Computed values

## non-crystalline InGaZnO₄, O atom (bonded to 1 In, 2 Ga and 1 Zn; 3.09 Å from the defect) at an O vacancy (charge 0; the missing O was bonded to 2 Ga and 1 Zn; nearest metals Ga at 1.6 Å, Ga at 1.6 Å, Zn at 2.0 Å, Zn at 3.8 Å and In at 3.8 Å)
DFT (r2SCAN) results
remark: such values missed their lab check; a learned potential made the glass
¹⁷O quadrupolar coupling constant C_Q: 2.97 MHz
EFG asymmetry parameter η: 0.61